- 6-atom Co cluster on the bare α-MoO3(010) surface, most stable flat-lying geometry: r2SCAN+rVV10 (remark: an atom lies within the surface; the flat form isn't level) shortest Co-Co bond length in the cluster 2.42 Å, distance to the nearest surface O atom 1.80 Å, Bader net charge on the supported cluster (positive = electron-deficient) 4.90 e, sum of the Hirshfeld spin moments of the cluster atoms 8.1 Bohr magnetons, E_adh, frozen free-cluster reference (positive = bound) 13.65 eV
- Mg/1T-SnS2 monolayer (single adatom): transition-state theory on HSE06//r2SCAN+rVV10 with r2SCAN+rVV10's prefactor (remark: the same calculation in r2SCAN+rVV10 missed its lab check on barriers) k_hop per path along the easiest direction (T = 25 °C) 0.63 s⁻¹, k_hop per path along the easiest direction (T = 100 °C) 270 s⁻¹, k_hop per path along the easiest direction (T = 250 °C) 260000 s⁻¹, k_hop per path along the easiest direction (T = 400 °C) 1.2e+07 s⁻¹